PBEsol gives Rb2NaLiBr4 (P4mm) (remark: doubtful: the cell and its end members may not have kept one structure) an energy of mixing from RbLiBr2 and RbNaBr2 in the P4/nmm structure of 3.385 meV/atom.